Simulation summary

Crystal  Symmetry  Method  Result
Ti4AlCN2  P63/mmc  r²SCAN  aluminum electric field gradient (Vzz) -4.05 ×10²¹ V/m²; ηQ(Al) 0.00; Al quadrupolar coupling magnitude 14.4 MHz; highest-frequency Al NQR line 4.31 MHz; carbon electric field gradient (Vzz) -0.11 ×10²¹ V/m²; ηQ(C) 0.00
ScNi5Sb  P4/mmm, No. 123  r²SCAN  scandium electric field gradient (Vzz) 0.28 ×10²¹ V/m²; ηQ(Sc) 0.00; Sc quadrupolar coupling magnitude 1.48 MHz; highest-frequency Sc NQR line 0.316 MHz; antimony electric field gradient (Vzz) -2.00 ×10²¹ V/m²; ηQ(Sb) 0.00